Computed values

compound; space group; case; method; remark; result
ZB GaAs; -; sodium on the gallium site, net spin 0 μB at charge 0 and 1 μB at charge -1; r2SCAN meta-GGA; "the spin is unsure; may be a broken-symmetry spin state; depends on the cell's size; from an extrapolated curve; such values missed their lab check"; "Franck–Condon shift d_FC in charge state 0, from the geometry of charge state -1 0.06 eV; Huang–Rhys factor on the q = 0 potential energy surface, starting from the q = -1 structure 8.2"
Si₀.₅Ge₀.₅(100)-(2×1) slab with every dimer atom bonded to a single Cl; -; etch step Cl(g) → Cl (on its neighbour Si), with none of the surface's bonds parted (the first reaction of Cl• near the Ge-Si back bond of (*Si)2(*SiCl)GeCl), near the site: one Si atom starts bonded to Si at 2.35, Ge at 2.38, Ge at 2.40, Ge at 2.40 Å, 1.22 nm² cell; r²SCAN+rVV10; "this method missed its lab check on barriers; another bond may react more easily; its electronic state is in doubt; one random arrangement of the alloy; semilocal DFT tends to lower or remove radicals' barriers; the etchant has already bound at the start; the saddle covers only part of the step; the saddle may be that of another motion"; reverse barrier 0.26 eV
amorphous In-Ga-Zn-O (In:Ga:Zn = 3:2:1); -; "Ga atom (bonded to 4 O; 3.26 Å from the defect) at an O vacancy with two H 2.1 and 4.1 Å away (charge +2; as one H on metal and a hydroxyl; the missing O was bonded to 1 In and 2 Ga; the metals nearest to the vacant site are Ga at 2.4 Å, In at 2.5 Å, Ga at 2.6 Å, In at 3.2 Å and In at 3.3 Å)"; r2SCAN meta-GGA; "such values missed their lab check; a learned potential made the glass"; "⁷¹Ga quadrupolar coupling constant C_Q -16.0 MHz; quadrupole asymmetry parameter η 0.57"
(2×2)-O/Ru(0001) (0.25 ML, hcp hollow); -; "surface Ru atom (bonded to 9 Ru, and to N of the adsorbate; 1.1 Å below the adsorbate-free surface's top heavy atom; one of 2 alike) beside intact adsorbed SiH2(NMe2)2, coverage 0.99 per nm²"; PBEsol ΔSCF on r²SCAN+rVV10 geometries; "its lab check passed, but had no case like this; at best metastable, as a reacted form is lower; a bond of the surface opens"; "Ru 3d5/2 BE (vs. E_F, one-point calibration to experiment) 279.77 eV; XPS chemical shift of Ru 3d5/2 from the substrate component -0.23 eV"
monoclinic HfO₂; P2₁/c; beryllium on the hafnium site, charge -1, spin 1/2, about C1 symmetry, nucleus: O with 3 Hf at 2.11 to 2.24 Å and 1 O at 2.19 Å, with the most spin; r²SCAN on HSE06 geometries; this charge is never the stable one; "C_Q(¹⁷O) -9.77 MHz; atomic spin population (Voronoi partitioning) 0.613 electrons"
gas-phase ligand-exchange reaction Co(CH₂CHCH₂)(CO)₃ + TiCl₄ → CoCl(CO)₃ + Ti(CH₂CHCH₂)Cl₃; -; -; transition-state theory with Eckart tunneling on PBE0-D3(BJ)//ωB97X-D3(BJ); "not checked against measurements; needs a change of spin, so may be far slower; another path, which needs no crossing of spins, may set the rate"; "log10(k_∞/cm³ molecule⁻¹ s⁻¹) at 100 °C on the triplet surface -25.3; log10(k_∞/cm³ molecule⁻¹ s⁻¹) at 200 °C on the triplet surface -22.7; log10(k_∞/cm³ molecule⁻¹ s⁻¹) at 300 °C on the triplet surface -21.0; log10(k_∞/cm³ molecule⁻¹ s⁻¹) at 400 °C on the triplet surface -19.9"
non-crystalline Ga-Zn oxide of metal composition Ga:Zn = 1:1; -; "H atom (neighbours Ga at 1.63 Å (which has 5 O), Zn at 2.19 Å (4 O); nearest O at 2.50 and 2.51 Å) at interstitial H (charge -1; as H on metal; nearest metals Ga at 1.6 Å, Zn at 2.2 Å, Ga at 2.5 Å, Zn at 2.9 Å and Zn at 3.0 Å)"; r2SCAN meta-GGA; "such values missed their lab check, which had only other elements; a learned potential made the glass; usually not the lowest form at this charge"; "nuclear quadrupole coupling constant C_Q of ²H 0.057 MHz; quadrupole asymmetry parameter η 0.14"
clean AlN(101̄0); -; "surface Al atom (bonded to 3 N, and to F of the adsorbate; 0.1 Å below the adsorbate-free surface's top heavy atom) beside reacted hexafluoroacetylacetone (enol) (split into C5H2F5O2 (on Al and N) and F (on Al)), coverage 1.08 per nm²"; r²SCAN ΔSCF on r²SCAN+rVV10 geometries; "its lab check passed, but had no case like this; its calibration, in a metal, may not carry over; other products may be lower"; E_B(Al 2p3/2) (adsorbate-free surface E_vac = 0, calibrated to one experimental line) 78.43 eV
clean MgO(100); -; "surface Mg atom (bonded to 4 O, and to F of the adsorbate; 0.1 Å below the adsorbate-free surface's top heavy atom; one of 2 alike) beside the adsorbed product of the step WF6 → WF5* + F*, coverage 0.71 per nm²"; HSE06 ΔSCF on r²SCAN+rVV10 geometries; "its lab check passed, but had no case like this; the product may have lower forms"; XPS chemical shift of Mg 2p3/2 from the substrate component 1.23 eV
amorphous Nb2O5; -; reaction Nb-O + HF → Nb-F + H-O of one molecule with one Nb-O bond, at one 1.83 Å bond picked as typical, with the attacked Nb bonded to 5 O, and the leaving O to 2 Nb at an angle of 136° to the bond; r²SCAN on r²SCAN+rVV10 geometries; "barely checked against measurements; a learned potential made the glass; other bonds change too; probably about 0.2 eV too low, to judge by coupled cluster on molecules; the search is unsure in glasses with a metal; the attacked bond doesn't fully break; a higher saddle may lie on the way"; "transition state energy E_TS (referenced to the free gas and pristine glass) 0.54 eV; E_act with respect to the molecule's most favorable state next to the bond 0.96 eV"
bare Cu(100); -; ordered monolayer of the phosphonic acid C11H23O3P (R-PO(OH)2 → RPO3H* + ½ H2, R = undec-10-enyl), 4.51 molecules per nm², 2 per cell; r²SCAN+rVV10 on rev-vdW-DF2 geometries; not checked against measurements; "reaction energy per molecule relative to the uncoated surface and gas-phase molecules (negative = favorable) -2.88 eV; WF of the uncoated surface 4.65 eV"
4H-SiC; -; defect pair of beryllium on the silicon site and titanium on the silicon site, 4H polytype, charge 0, spin 1, on the hexagonal site of Si and the quasi-cubic site of Si, about Cs symmetry, nucleus: C with 1 Be at 1.79 Å and 3 Si at 1.87 to 1.88 Å, 3.16 Å from the atom with the most spin; PBEsol on HSE06 geometries; -; "isotropic ¹³C hyperfine coupling constant 3.81 MHz; b(¹³C) (where A∥ = a + 2b) 3.05 MHz; atomic spin population (Voronoi partitioning) 0.079 electrons"
clean RuO₂(110) surface; -; ordered monolayer of the thiol C6H6S (R-SH → RS* + H*, R = phenyl, H* on a surface anion), 2.55 molecules per nm², 1 per cell; rev-vdW-DF2; "this kind of calculation missed its lab check; r2SCAN+rVV10's magnetism here may be an artefact; such tilts were far too large; without spin, though the layer may be magnetic"; tilt angle of the tails relative to the surface normal 54 degrees
bare Rh(111); -; ordered monolayer of the phosphonic acid C11H25O4P (R-PO(OH)2 → RPO3H* + ½ H2, R = 11-hydroxyundecyl), 4.02 molecules per nm², 1 per cell; rev-vdW-DF2; -; "number of gauche dihedrals in the tail chains 0 per cell; mean molecule–substrate bond count 2 per molecule; mean bond length between adsorbate O and surface Rh 2.13 Å"
zinc-blende InP; -; antimony on the indium site, net spin 0 μB at charge +2 and 1 μB at charge +1; DD-r²SCAN; such barriers missed their lab check, and real ones can be far lower; "Marcus barrier height for electron trapping at the defect with charge +2 0.12 eV; classical hole trapping barrier from configuration-coordinate potential energy curves, defect charge +1 before capture 0.33 eV; non-radiative hole-capture barrier by Marcus theory, starting from charge state +1 0.27 eV"
amorphous In-Ga-Zn-O (In:Ga:Zn = 2:1:3); -; "O atom (bonded to 1 In and 2 Ga; 3.99 Å from the defect) at an O vacancy holding one H (charge -1; as H on metal; the missing O was bonded to 1 In and 3 Zn; nearest metals In at 1.6 Å, Zn at 2.0 Å, Zn at 2.0 Å, Zn at 2.2 Å and Zn at 3.1 Å)"; r2SCAN meta-GGA; "not checked against measurements; a learned potential made the glass; it may ionize in a larger cell; metals trap two of the electrons, and in HSE06 such forms are almost never as stable as charge +1; without the cell's charged background, about 0.2 eV higher per unit of positive charge; with the core hole its sign may differ"; "O 1s binding energy shift without final-state effects, relative to the O average in the defect-free film 0.04 eV; O 1s binding energy shift in the initial-state approximation, relative to the same atom without the defect -0.02 eV"